DD-r2SCAN run on beta-silicon nitride (space group P63/m), As substituting for N, 3-fold Si-coordinated N site, mean distance 1.74 Å, total magnetic moment 0 μB for q = -2 and 1 μB for q = -3 (remark: it has rearranged away from the named sites; one charge is never the lowest (negative U)) finished: transition level above valence band (-2/-3) = 5.96 eV, transition level below conduction band (-2/-3) = 0.99 eV
DFT-r2SCAN run on monoclinic IGZO (InGaZnO4) (space group P2/m), pair made of Sn substituting for Ga and an O self-interstitial, row-ordered Ga/Zn, charge state -1 (remark: such values missed their lab check) finished: initial-state O 1s binding-energy shift from the perfect crystal (one atom 1.0 Å from the defect's centre) = -2.30 eV, initial-state O 1s binding-energy shift from the perfect crystal (one atom 2.1 Å from the defect's centre, the lower in value of 2 sorts there) = -0.99 eV, initial-state O 1s binding-energy shift from the perfect crystal (one atom 2.1 Å from the defect's centre, the higher in value of 2 sorts there) = -0.93 eV, initial-state O 1s binding-energy shift from the perfect crystal (one atom 2.2 Å from the defect's centre) = -0.18 eV, initial-state O 1s binding-energy shift from the perfect crystal (one atom 2.6 Å from the defect's centre) = -0.13 eV, initial-state O 1s binding-energy shift from the perfect crystal (one atom 3.0 Å from the defect's centre) = -0.01 eV
RPBE+D4 run on Mo at the coincidence interface of Ru(0001) with two sheets of graphene, one solute atom per 0.82 nm², matched at 13:16 surface cells, rotated by 13.9°, graphene strained by -1% and -1% (remark: not checked against measurements; an idealized interface, with no sites tried inside the graphene) finished: segregation energy from a substitutional site in bulk Ru (negative if bound) (most stable site) = -0.35 eV
HSE06 ΔSCF run on Al2O3 on (001)-oriented Si, O atom (bonded to 1 Si at 1.68 Å and 2 Al at 1.84 to 2.10 Å; 1.8 Å from the defect's centre; 1.2 Å into the amorphous Al2O3 from the interface) at an O vacancy (charge 0; 0.2 Å into the amorphous Al2O3 from the interface) in a stack (remark: atoms' shifts narrowly missed their lab check; one small model of the interface; includes a wider rearrangement of the stack) finished: core-level O 1s binding-energy shift (relative to the same atom without the defect) = -0.51 eV
PBEsol on r2SCAN geometries run on hexagonal germanium (Ge) (space group P63/mmc), glide on (10-10) with slip vector 1/3[-12-10], glide plane in the 2.31 Å interlayer gap (remark: not checked against measurements) finished: unstable stacking fault energy (relaxed only along the normal) = 1155 mJ/m²
r2SCAN ΔSCF on r2SCAN+rVV10 geometries run on pristine TiN (100) facet, C atom (bonded to 3 H and C) of intact adsorbed Si(nPr)Cl3, θ = 0.86 nm⁻² (remark: not checked against measurements; at best metastable, as a reacted form is lower; a bond of the surface opens; the hole is probably overscreened in this small cell) finished: core-level C 1s binding-energy shift (relative to C bonded to 3 H and C in gaseous Si(nPr)Cl3, after adding the adsorbate-free surface's work function) = -2.04 eV, final-state (screening) part of the C 1s shift (relative to C bonded to 3 H and C in gaseous Si(nPr)Cl3, after adding the adsorbate-free surface's work function) = -1.54 eV
RPBE//r2SCAN+rVV10 run on Si(111), with one H on each top Si atom, etch step (*Si)3Si• + F2(g) → (*Si)3SiF + F(g) (the dangling bond taking F from F2), 1.15 nm² cell (remark: not checked against measurements; other bonds change too) finished: reaction energy (from the separated reactants to the separated products) = -3.64 eV, reaction energy (from the separated reactants to the adsorbed products, before desorption) = -6.61 eV, desorption energy of the gaseous product = 2.96 eV
B3LYP-D4/C-PCM run on the third transition state in the aqueous cleavage of the Si-O bond of Si(OSi(OH)3)F2-OSi(OH)3 (a cluster model of SiO2) by HF, 3 further explicit waters, etchant at 1 mol/L, associative path; at this point: Si-O breaks finished: Si-O distance (bond to the leaving group) = 2.228 Å, magnitude of the imaginary frequency = 147 cm-1